Calculated properties

When moissanite-6H (SiC) (starting from P63mc structure 2) is calculated with DFT-LDA (remark: doubtful: it includes the strain energy of another functional's geometry), the E − E(P63mc, form 1) is 0.18 meV per atom.